With HSE, we obtain for monoclinic Mn2CoS2O4 in Cm, #8 (+1.6% uniaxial strain along [010], other dimensions held) a density of states within about 0.2 eV of the Fermi level of 0.194 states/eV per atom, a spin polarisation near the Fermi level of 26.82 % and a largest spin moment on one atom of 2.947 μB.